Relaxed structures from a DFT study of Zr on Ag's site at the 1/2⟨110⟩ edge dislocation in Ag (Fm-3m)

They can include metastable forms and reference structures, such as a clean host or a free molecule. Learned potentials proposed many of the starting structures, and made any amorphous part.

The defect in the dipole's cell (Ag743Zr), relaxed in PBEsol with the first 502 atoms held:
744
Lattice="44.7243 0 0 0.0742 28.0606 2.4825 0 0 9.93" pbc="T T T"
Ag 2.851 1.278 0.74
Ag 5.831 1.37 0.713
Ag 8.823 1.406 0.7
Ag 11.834 1.407 0.698
Ag 14.84 1.382 0.706
Ag 21.371 8.113 0.733
Ag 38.652 0.923 0.821
Ag 41.619 1.02 0.801
Ag 44.594 1.149 0.772
Ag 2.205 8.219 0.763
Ag 18.615 8.267 0.823
Ag 4.942 8.344 0.886
Ag 15.89 8.344 0.969
Ag 7.666 8.354 1.034
Ag 10.408 8.318 1.119
Ag 13.159 8.323 1.093
Ag 7.291 3.689 1.427
Ag 10.323 3.689 1.405
Ag 13.361 3.683 1.412
Ag 16.388 3.652 1.448
Ag 1.283 3.509 1.516
Ag 19.396 3.549 1.497
Ag 4.277 3.631 1.471
Ag 28.517 10.221 1.529
Ag 31.339 10.193 1.513
Ag 34.165 10.188 1.512
Ag 36.99 10.206 1.524
Ag 39.812 10.262 1.542
Ag 34.188 3.17 1.587
Ag 37.128 3.201 1.586
Ag 40.073 3.27 1.574
Ag 43.03 3.377 1.551
Ag 25.702 10.288 1.553
Ag 22.903 10.407 1.585
Ag 42.62 10.367 1.566
Ag 0.684 10.513 1.605
Ag 20.121 10.562 1.635
Ag 39.712 17.345 1.584
Ag 3.462 10.659 1.667
Ag 6.243 10.733 1.748
Ag 17.342 10.686 1.708
Ag 42.49 17.479 1.653
Ag 0.55 17.631 1.697
Ag 3.353 17.748 1.724
Ag 6.171 17.817 1.743
Ag 14.646 17.824 1.748
Ag 9.02 10.729 1.817
Ag 11.79 10.718 1.832
Ag 14.562 10.723 1.789
Ag 8.997 17.844 1.758
Ag 11.822 17.844 1.761
Ag 8.808 5.973 2.09
Ag 11.844 5.965 2.076
Ag 14.892 5.957 2.115
Ag 17.975 5.896 2.209
Ag 5.738 5.956 2.161
Ag 41.464 5.625 2.344
Ag 23.972 5.651 2.331
Ag 44.409 5.737 2.311
Ag 21.005 5.773 2.288
Ag 2.676 5.865 2.253
Ag 38.246 19.675 2.345
Ag 29.819 5.511 2.363
Ag 32.726 5.492 2.366
Ag 35.631 5.503 2.367
Ag 38.542 5.545 2.361
Ag 26.904 5.562 2.354
Ag 35.565 12.558 2.35
Ag 38.371 12.588 2.378
Ag 41.173 12.672 2.41
Ag 43.964 12.809 2.443
Ag 7.437 27.154 2.445
Ag 10.408 27.176 2.444
Ag 13.383 27.163 2.445
Ag 2.026 12.96 2.481
Ag 18.78 12.996 2.5
Ag 4.818 13.067 2.527
Ag 40.976 19.775 2.482
Ag 40.269 26.726 2.541
Ag 43.249 26.849 2.509
Ag 1.503 26.981 2.479
Ag 4.472 27.089 2.455
Ag 16.354 27.112 2.452
Ag 7.614 13.105 2.576
Ag 10.404 13.104 2.605
Ag 13.193 13.098 2.594
Ag 15.985 13.076 2.55
Ag 43.745 19.926 2.555
Ag 1.839 20.052 2.575
Ag 4.688 20.14 2.578
Ag 7.549 20.188 2.581
Ag 10.413 20.203 2.584
Ag 13.275 20.193 2.583
Ag 37.287 26.649 2.564
Ag 1.36 1.215 3.238
Ag 4.34 1.331 3.207
Ag 7.325 1.394 3.187
Ag 10.328 1.41 3.181
Ag 13.339 1.399 3.183
Ag 16.335 1.353 3.197
Ag 31.307 7.837 3.17
Ag 34.17 7.833 3.171
Ag 25.595 7.933 3.179
Ag 28.447 7.867 3.174
Ag 37.033 7.854 3.174
Ag 39.893 7.911 3.177
Ag 22.768 8.042 3.195
Ag 42.737 8.008 3.181
Ag 0.821 8.142 3.21
Ag 36.953 14.933 3.188
Ag 39.749 14.986 3.238
Ag 37.169 0.891 3.308
Ag 40.134 0.966 3.295
Ag 43.105 1.082 3.269
Ag 19.987 8.192 3.252
Ag 3.578 8.291 3.299
Ag 42.539 15.107 3.282
Ag 0.601 15.26 3.319
Ag 17.251 8.322 3.375
Ag 6.304 8.363 3.445
Ag 3.395 15.386 3.351
Ag 6.198 15.457 3.383
Ag 9.004 15.478 3.409
Ag 11.808 15.476 3.415
Ag 14.612 15.46 3.395
Ag 0.195 22.325 3.434
Ag 3.134 22.431 3.405
Ag 6.052 22.502 3.391
Ag 8.961 22.537 3.387
Ag 11.866 22.54 3.388
Ag 14.774 22.515 3.392
Ag 14.527 8.338 3.522
Ag 41.941 22.197 3.485
Ag 9.034 8.334 3.572
Ag 11.785 8.315 3.603
Ag 38.895 22.092 3.571
Ag 5.781 3.67 3.93
Ag 8.806 3.692 3.894
Ag 11.843 3.686 3.887
Ag 14.876 3.675 3.91
Ag 41.549 3.32 4.047
Ag 44.516 3.442 4.017
Ag 2.778 3.575 3.977
Ag 17.894 3.609 3.955
Ag 27.108 10.249 4.022
Ag 29.928 10.204 4.002
Ag 32.752 10.188 3.993
Ag 35.578 10.193 3.999
Ag 38.402 10.228 4.015
Ag 24.3 10.341 4.05
Ag 41.218 10.309 4.035
Ag 38.321 17.31 4.025
Ag 35.658 3.181 4.069
Ag 38.599 3.23 4.064
Ag 44.016 10.436 4.065
Ag 21.511 10.482 4.09
Ag 2.073 10.59 4.115
Ag 41.101 17.405 4.104
Ag 18.733 10.634 4.151
Ag 4.852 10.708 4.189
Ag 15.952 10.715 4.233
Ag 43.88 17.557 4.16
Ag 1.949 17.695 4.195
Ag 4.76 17.789 4.216
Ag 7.584 17.835 4.234
Ag 10.41 17.846 4.244
Ag 13.234 17.837 4.239
Ag 43.327 24.556 4.23
Ag 1.575 24.684 4.197
Ag 4.529 24.784 4.176
Ag 7.472 24.844 4.168
Ag 10.412 24.866 4.168
Ag 13.353 24.854 4.169
Ag 7.633 10.738 4.27
Ag 10.406 10.721 4.314
Ag 13.175 10.72 4.3
Ag 40.337 24.427 4.273
Ag 16.433 5.937 4.64
Ag 7.278 5.972 4.6
Ag 10.327 5.968 4.559
Ag 13.363 5.963 4.571
Ag 19.499 5.839 4.736
Ag 4.199 5.92 4.693
Ag 28.363 5.532 4.842
Ag 31.273 5.498 4.847
Ag 34.178 5.494 4.849
Ag 37.086 5.52 4.848
Ag 25.441 5.602 4.827
Ag 40.001 5.581 4.837
Ag 22.495 5.708 4.795
Ag 42.932 5.678 4.812
Ag 1.173 5.801 4.769
Ag 34.163 12.555 4.823
Ag 36.968 12.568 4.845
Ag 39.773 12.623 4.877
Ag 42.57 12.736 4.909
Ag 0.633 12.886 4.944
Ag 39.609 19.711 4.902
Ag 2.988 27.04 4.948
Ag 5.954 27.127 4.931
Ag 14.869 27.143 4.93
Ag 8.922 27.17 4.926
Ag 11.896 27.174 4.927
Ag 3.421 13.022 4.986
Ag 17.383 13.045 5.007
Ag 6.216 13.094 5.035
Ag 42.354 19.851 5.01
Ag 38.779 26.68 5.037
Ag 41.759 26.784 5.008
Ag 44.739 26.916 4.976
Ag 9.01 13.107 5.078
Ag 11.798 13.101 5.087
Ag 14.588 13.092 5.058
Ag 0.425 19.994 5.052
Ag 3.261 20.101 5.06
Ag 6.118 20.168 5.062
Ag 8.981 20.199 5.065
Ag 11.844 20.201 5.067
Ag 14.705 20.178 5.064
Ag 44.594 1.149 5.736
Ag 2.851 1.278 5.705
Ag 5.831 1.37 5.678
Ag 8.823 1.406 5.665
Ag 11.834 1.407 5.663
Ag 14.84 1.382 5.671
Ag 29.877 7.848 5.654
Ag 32.739 7.832 5.652
Ag 35.602 7.84 5.655
Ag 27.019 7.895 5.659
Ag 38.464 7.878 5.658
Ag 24.177 7.982 5.667
Ag 41.318 7.954 5.66
Ag 21.371 8.113 5.698
Ag 44.147 8.07 5.673
Ag 2.206 8.219 5.728
Ag 38.352 14.95 5.695
Ag 41.145 15.039 5.744
Ag 38.651 0.923 5.786
Ag 41.619 1.02 5.766
Ag 18.615 8.267 5.788
Ag 43.932 15.184 5.784
Ag 1.997 15.329 5.818
Ag 4.796 15.429 5.849
Ag 4.942 8.344 5.851
Ag 15.89 8.344 5.934
Ag 16.013 15.44 5.86
Ag 7.601 15.472 5.88
Ag 10.407 15.479 5.898
Ag 13.21 15.471 5.89
Ag 43.437 22.262 5.939
Ag 1.668 22.382 5.9
Ag 4.594 22.471 5.879
Ag 7.507 22.523 5.871
Ag 10.414 22.542 5.87
Ag 13.32 22.531 5.872
Ag 7.666 8.354 5.999
Ag 40.428 22.137 6.005
Ag 10.408 8.318 6.084
Ag 13.159 8.323 6.058
Ag 4.277 3.631 6.436
Ag 7.291 3.689 6.392
Ag 10.324 3.689 6.37
Ag 13.361 3.683 6.378
Ag 16.388 3.652 6.413
Ag 40.073 3.27 6.54
Ag 43.03 3.377 6.516
Ag 1.283 3.509 6.481
Ag 19.396 3.549 6.462
Ag 28.517 10.221 6.494
Ag 31.34 10.193 6.478
Ag 34.165 10.188 6.477
Ag 36.99 10.206 6.489
Ag 25.702 10.289 6.518
Ag 39.812 10.262 6.507
Ag 42.62 10.367 6.531
Ag 39.712 17.345 6.549
Ag 34.188 3.17 6.552
Ag 37.128 3.201 6.55
Ag 22.903 10.407 6.55
Ag 0.684 10.512 6.57
Ag 20.121 10.562 6.6
Ag 3.462 10.659 6.632
Ag 42.49 17.479 6.618
Ag 8.942 24.859 6.65
Ag 6.243 10.733 6.713
Ag 17.343 10.687 6.673
Ag 0.55 17.631 6.662
Ag 3.353 17.748 6.689
Ag 6.171 17.817 6.708
Ag 8.997 17.844 6.723
Ag 11.822 17.844 6.725
Ag 14.646 17.824 6.713
Ag 41.834 24.489 6.733
Ag 0.092 24.622 6.695
Ag 3.054 24.738 6.667
Ag 6.001 24.819 6.653
Ag 14.825 24.834 6.654
Ag 11.883 24.864 6.651
Ag 9.02 10.73 6.781
Ag 11.79 10.718 6.797
Ag 14.563 10.723 6.754
Ag 38.835 24.379 6.779
Ag 11.843 5.965 7.041
Ag 5.738 5.956 7.126
Ag 8.807 5.973 7.055
Ag 14.893 5.957 7.08
Ag 2.676 5.865 7.218
Ag 17.974 5.896 7.174
Ag 29.819 5.511 7.328
Ag 32.726 5.492 7.331
Ag 35.631 5.503 7.332
Ag 38.542 5.546 7.326
Ag 26.904 5.562 7.319
Ag 41.464 5.625 7.309
Ag 23.972 5.651 7.296
Ag 44.409 5.737 7.276
Ag 21.005 5.773 7.252
Ag 35.565 12.558 7.314
Ag 38.371 12.589 7.343
Ag 38.246 19.675 7.31
Ag 41.173 12.673 7.375
Ag 43.964 12.809 7.408
Ag 2.026 12.96 7.446
Ag 40.976 19.775 7.447
Ag 1.503 26.981 7.444
Ag 4.472 27.089 7.42
Ag 16.354 27.112 7.416
Ag 7.437 27.154 7.41
Ag 10.408 27.176 7.409
Ag 13.383 27.163 7.411
Ag 18.78 12.996 7.465
Ag 4.818 13.067 7.492
Ag 7.614 13.105 7.541
Ag 15.985 13.076 7.515
Ag 43.745 19.926 7.52
Ag 1.839 20.052 7.54
Ag 4.688 20.14 7.543
Ag 7.549 20.188 7.546
Ag 10.413 20.203 7.549
Ag 13.275 20.193 7.548
Ag 37.287 26.649 7.529
Ag 40.269 26.726 7.506
Ag 43.249 26.849 7.474
Ag 10.404 13.104 7.57
Ag 13.192 13.098 7.559
Ag 10.327 1.41 8.146
Ag 13.339 1.398 8.148
Ag 31.307 7.837 8.135
Ag 34.17 7.833 8.136
Ag 25.595 7.933 8.144
Ag 28.447 7.867 8.139
Ag 37.033 7.854 8.139
Ag 39.893 7.911 8.141
Ag 42.737 8.008 8.146
Ag 43.105 1.082 8.234
Ag 1.36 1.215 8.203
Ag 4.34 1.331 8.172
Ag 7.325 1.394 8.152
Ag 16.335 1.353 8.162
Ag 22.768 8.043 8.16
Ag 0.821 8.142 8.175
Ag 19.987 8.192 8.217
Ag 36.954 14.932 8.153
Ag 39.749 14.986 8.203
Ag 42.539 15.107 8.247
Ag 37.169 0.891 8.273
Ag 40.134 0.966 8.26
Ag 3.578 8.291 8.264
Ag 17.251 8.322 8.34
Ag 0.601 15.26 8.284
Ag 3.395 15.386 8.316
Ag 6.198 15.457 8.348
Ag 6.304 8.363 8.41
Ag 9.004 15.478 8.374
Ag 11.808 15.476 8.38
Ag 14.612 15.46 8.36
Ag 41.941 22.198 8.45
Ag 0.196 22.325 8.399
Ag 3.134 22.43 8.37
Ag 6.052 22.502 8.356
Ag 8.961 22.537 8.352
Ag 11.866 22.54 8.353
Ag 14.774 22.515 8.357
Ag 9.034 8.333 8.537
Ag 14.527 8.338 8.487
Ag 38.895 22.092 8.536
Ag 11.785 8.315 8.568
Ag 2.778 3.575 8.942
Ag 17.894 3.609 8.92
Ag 5.782 3.67 8.895
Ag 8.805 3.692 8.86
Ag 11.843 3.686 8.852
Ag 14.877 3.675 8.874
Ag 35.658 3.181 9.034
Ag 38.599 3.23 9.029
Ag 41.55 3.319 9.012
Ag 44.516 3.442 8.982
Ag 27.108 10.249 8.987
Ag 29.928 10.204 8.967
Ag 32.752 10.188 8.958
Ag 35.578 10.193 8.964
Ag 38.402 10.228 8.98
Ag 24.3 10.341 9.015
Ag 41.218 10.309 9
Ag 44.016 10.436 9.03
Ag 38.321 17.309 8.989
Ag 21.51 10.483 9.055
Ag 2.073 10.59 9.08
Ag 18.732 10.634 9.116
Ag 41.101 17.405 9.068
Ag 43.88 17.557 9.124
Ag 4.529 24.783 9.141
Ag 7.472 24.844 9.133
Ag 10.413 24.866 9.133
Ag 13.353 24.854 9.134
Ag 4.852 10.708 9.154
Ag 7.633 10.737 9.235
Ag 15.952 10.715 9.198
Ag 1.949 17.695 9.159
Ag 4.761 17.789 9.18
Ag 7.584 17.835 9.198
Ag 10.41 17.847 9.208
Ag 13.234 17.837 9.203
Ag 40.337 24.427 9.238
Ag 43.327 24.556 9.195
Ag 1.575 24.684 9.162
Ag 10.405 10.721 9.279
Ag 13.175 10.721 9.265
Ag 10.328 5.968 9.524
Ag 13.363 5.963 9.535
Ag 16.434 5.937 9.606
Ag 7.278 5.973 9.566
Ag 1.173 5.801 9.734
Ag 19.5 5.839 9.701
Ag 4.199 5.92 9.658
Ag 28.363 5.532 9.807
Ag 31.273 5.498 9.812
Ag 34.178 5.494 9.814
Ag 37.086 5.52 9.813
Ag 25.441 5.602 9.792
Ag 40.001 5.581 9.802
Ag 22.495 5.708 9.76
Ag 42.932 5.678 9.777
Ag 34.163 12.555 9.788
Ag 36.968 12.568 9.81
Ag 39.773 12.623 9.842
Ag 42.57 12.736 9.874
Ag 0.633 12.886 9.909
Ag 39.609 19.711 9.866
Ag 44.739 26.916 9.94
Ag 2.988 27.04 9.912
Ag 5.954 27.127 9.895
Ag 14.869 27.143 9.894
Ag 8.921 27.17 9.89
Ag 11.896 27.174 9.892
Ag 3.421 13.022 9.951
Ag 17.383 13.045 9.972
Ag 6.216 13.094 10
Ag 9.01 13.106 10.043
Ag 14.588 13.092 10.023
Ag 42.354 19.851 9.974
Ag 0.425 19.994 10.016
Ag 3.261 20.101 10.024
Ag 6.118 20.168 10.026
Ag 8.981 20.199 10.029
Ag 11.844 20.201 10.031
Ag 14.705 20.178 10.028
Ag 38.779 26.68 10.001
Ag 41.759 26.784 9.972
Ag 11.798 13.101 10.052
Ag 29.877 7.848 10.619
Ag 32.739 7.832 10.617
Ag 35.602 7.84 10.62
Ag 27.019 7.895 10.624
Ag 38.464 7.878 10.623
Ag 24.177 7.982 10.632
Ag 41.318 7.954 10.625
Ag 44.147 8.07 10.638
Ag 38.352 14.95 10.66
Ag 41.145 15.039 10.708
Ag 43.932 15.184 10.748
Ag 1.997 15.329 10.782
Ag 4.796 15.429 10.813
Ag 16.014 15.439 10.824
Ag 7.601 15.472 10.844
Ag 4.595 22.471 10.843
Ag 7.507 22.523 10.835
Ag 10.414 22.542 10.834
Ag 13.32 22.531 10.836
Ag 10.406 15.479 10.862
Ag 13.21 15.471 10.854
Ag 43.437 22.262 10.903
Ag 1.668 22.382 10.864
Ag 40.428 22.137 10.969
Ag 3.054 24.739 11.631
Ag 6.002 24.819 11.617
Ag 14.825 24.834 11.618
Ag 8.943 24.859 11.614
Ag 11.883 24.864 11.615
Ag 38.835 24.379 11.743
Ag 41.834 24.489 11.697
Ag 0.092 24.622 11.659
Ag 17.827 1.31 0.728
Ag 26.769 0.948 0.812
Ag 29.739 0.88 0.824
Ag 32.712 0.858 0.824
Ag 35.687 0.872 0.828
Ag 23.796 1.053 0.791
Ag 20.812 1.188 0.758
Ag 22.385 3.413 1.537
Ag 28.305 3.215 1.58
Ag 31.247 3.175 1.583
Ag 25.353 3.295 1.566
Ag 25.829 17.354 1.588
Ag 23.055 17.519 1.657
Ag 20.269 17.665 1.698
Ag 17.465 17.769 1.726
Ag 32.775 19.718 2.148
Ag 30.03 19.705 2.195
Ag 35.521 19.689 2.204
Ag 32.763 12.555 2.337
Ag 27.321 19.638 2.315
Ag 27.155 12.608 2.387
Ag 29.958 12.567 2.353
Ag 24.356 12.705 2.422
Ag 21.567 12.852 2.458
Ag 24.595 19.825 2.494
Ag 25.292 26.757 2.531
Ag 22.307 26.885 2.5
Ag 19.324 27.017 2.469
Ag 21.808 19.962 2.555
Ag 18.982 20.079 2.574
Ag 16.134 20.154 2.58
Ag 31.274 26.627 2.567
Ag 34.292 26.626 2.57
Ag 28.279 26.668 2.557
Ag 19.319 1.254 3.226
Ag 28.583 14.944 3.193
Ag 31.375 14.934 3.15
Ag 34.161 14.929 3.152
Ag 25.787 15.004 3.246
Ag 28.253 0.907 3.303
Ag 31.235 0.879 3.311
Ag 34.202 0.861 3.31
Ag 25.284 0.993 3.286
Ag 22.296 1.131 3.262
Ag 22.996 15.144 3.285
Ag 20.21 15.298 3.325
Ag 17.414 15.406 3.36
Ag 20.612 22.358 3.431
Ag 17.686 22.455 3.403
Ag 23.603 22.243 3.484
Zr 26.655 22.081 3.57
Ag 29.738 22.08 3.649
Ag 35.826 22.059 3.649
Ag 32.797 22.068 3.675
Ag 29.999 17.314 3.949
Ag 32.769 17.317 3.917
Ag 35.542 17.3 3.947
Ag 23.874 3.35 4.035
Ag 20.889 3.486 4.004
Ag 27.222 17.318 4.031
Ag 29.775 3.191 4.065
Ag 32.722 3.173 4.07
Ag 26.83 3.253 4.054
Ag 24.439 17.425 4.107
Ag 21.663 17.595 4.16
Ag 18.867 17.723 4.197
Ag 16.056 17.801 4.219
Ag 22.215 24.598 4.226
Ag 19.249 24.717 4.192
Ag 16.296 24.806 4.175
Ag 34.305 24.344 4.344
Ag 28.25 24.388 4.325
Ag 31.273 24.354 4.344
Ag 37.33 24.352 4.317
Ag 25.204 24.476 4.276
Ag 31.39 19.716 4.643
Ag 34.148 19.709 4.644
Ag 28.64 19.71 4.737
Ag 31.36 12.562 4.823
Ag 36.884 19.672 4.752
Ag 25.754 12.647 4.888
Ag 28.556 12.583 4.852
Ag 22.96 12.775 4.921
Ag 25.921 19.687 4.936
Ag 17.839 27.069 4.942
Ag 20.173 12.928 4.96
Ag 23.187 19.887 5.014
Ag 20.396 20.026 5.048
Ag 26.785 26.71 5.027
Ag 23.782 26.837 5.005
Ag 20.811 26.957 4.967
Ag 17.56 20.122 5.06
Ag 32.788 26.63 5.053
Ag 35.792 26.632 5.052
Ag 29.795 26.662 5.056
Ag 32.767 14.933 5.628
Ag 35.558 14.926 5.648
Ag 20.813 1.187 5.727
Ag 17.827 1.311 5.693
Ag 29.979 14.938 5.65
Ag 27.185 14.967 5.703
Ag 29.738 0.883 5.788
Ag 32.715 0.86 5.794
Ag 35.687 0.872 5.793
Ag 26.768 0.95 5.772
Ag 23.795 1.056 5.756
Ag 24.39 15.064 5.75
Ag 21.604 15.222 5.788
Ag 18.814 15.36 5.825
Ag 22.091 22.3 5.926
Ag 19.15 22.412 5.901
Ag 16.23 22.489 5.879
Ag 25.095 22.156 6.019
Ag 28.228 22.093 6.129
Ag 31.284 22.071 6.144
Ag 37.358 22.066 6.099
Ag 34.304 22.063 6.154
Ag 31.385 17.318 6.406
Ag 34.156 17.307 6.406
Ag 28.304 3.214 6.546
Ag 31.248 3.177 6.549
Ag 25.354 3.294 6.532
Ag 22.385 3.416 6.503
Ag 28.612 17.312 6.467
Ag 36.931 17.295 6.465
Ag 25.828 17.344 6.571
Ag 23.054 17.514 6.619
Ag 20.27 17.666 6.662
Ag 17.464 17.768 6.691
Ag 23.707 24.524 6.728
Ag 20.728 24.661 6.692
Ag 17.77 24.767 6.664
Ag 32.788 24.35 6.832
Ag 35.819 24.343 6.817
Ag 26.716 24.394 6.756
Ag 29.765 24.363 6.823
Ag 32.774 19.718 7.109
Ag 30.025 19.704 7.159
Ag 35.52 19.688 7.17
Ag 29.959 12.568 7.317
Ag 32.762 12.557 7.302
Ag 27.298 19.695 7.31
Ag 27.155 12.608 7.351
Ag 24.356 12.703 7.386
Ag 21.567 12.852 7.423
Ag 19.323 27.018 7.438
Ag 24.565 19.802 7.461
Ag 21.797 19.962 7.521
Ag 18.98 20.08 7.54
Ag 16.132 20.154 7.545
Ag 31.285 26.637 7.538
Ag 34.292 26.627 7.539
Ag 28.274 26.662 7.52
Ag 25.29 26.753 7.494
Ag 22.303 26.888 7.466
Ag 31.375 14.935 8.116
Ag 34.163 14.927 8.115
Ag 22.305 1.12 8.223
Ag 19.32 1.253 8.19
Ag 28.582 14.943 8.158
Ag 25.787 14.998 8.217
Ag 28.252 0.904 8.266
Ag 31.224 0.865 8.271
Ag 34.201 0.86 8.275
Ag 25.285 0.992 8.25
Ag 22.998 15.144 8.253
Ag 20.212 15.299 8.289
Ag 17.415 15.406 8.324
Ag 23.574 22.23 8.448
Ag 20.624 22.361 8.397
Ag 17.689 22.456 8.37
Ag 26.646 22.114 8.524
Ag 29.777 22.07 8.62
Ag 32.787 22.069 8.642
Ag 35.824 22.059 8.615
Ag 30.004 17.309 8.91
Ag 32.775 17.313 8.88
Ag 35.543 17.299 8.912
Ag 29.775 3.188 9.03
Ag 32.718 3.168 9.033
Ag 23.874 3.349 9.001
Ag 26.83 3.25 9.021
Ag 20.892 3.482 8.966
Ag 27.223 17.327 8.995
Ag 24.441 17.435 9.076
Ag 21.664 17.596 9.127
Ag 16.296 24.805 9.14
Ag 18.869 17.724 9.16
Ag 16.057 17.8 9.186
Ag 25.217 24.457 9.221
Ag 22.223 24.593 9.192
Ag 19.247 24.719 9.159
Ag 34.305 24.344 9.311
Ag 28.228 24.361 9.267
Ag 31.269 24.352 9.313
Ag 37.33 24.351 9.283
Ag 31.403 19.714 9.605
Ag 34.151 19.708 9.609
Ag 28.669 19.679 9.701
Ag 36.886 19.672 9.716
Ag 28.556 12.579 9.816
Ag 31.363 12.555 9.787
Ag 25.753 12.643 9.855
Ag 22.96 12.774 9.887
Ag 20.173 12.929 9.924
Ag 25.94 19.732 9.867
Ag 20.815 26.953 9.933
Ag 17.837 27.07 9.907
Ag 23.194 19.886 9.982
Ag 20.397 20.026 10.017
Ag 17.56 20.122 10.025
Ag 29.77 26.64 10.01
Ag 32.785 26.625 10.021
Ag 35.793 26.632 10.017
Ag 26.784 26.71 9.98
Ag 23.8 26.818 9.963
Ag 29.986 14.923 10.611
Ag 32.77 14.932 10.594
Ag 35.558 14.926 10.613
Ag 27.184 14.963 10.665
Ag 24.389 15.068 10.715
Ag 21.603 15.222 10.753
Ag 18.814 15.36 10.789
Ag 16.23 22.489 10.844
Ag 25.114 22.173 10.941
Ag 22.099 22.298 10.91
Ag 19.154 22.412 10.86
Ag 28.193 22.07 11.03
Ag 31.28 22.068 11.128
Ag 34.304 22.063 11.114
Ag 37.358 22.066 11.063
Ag 28.627 17.277 11.422
Ag 31.389 17.317 11.371
Ag 34.159 17.308 11.373
Ag 36.932 17.295 11.43
Ag 17.772 24.766 11.63
Ag 26.727 24.408 11.734
Ag 23.721 24.523 11.691
Ag 20.736 24.658 11.654
Ag 29.738 24.344 11.774
Ag 32.784 24.347 11.796
Ag 35.819 24.342 11.782
